At the GW (G₀W₀@PBE) level, anatase HfO2 shows a theoretical band gap of 6.3 eV. When HfO2 (monoclinic, P21/c) is measured, the band gap is 5.8 eV. According to HSE06 hybrid DFT, GeSi3 (P-4m2) has a theoretical band gap of 0.9 eV.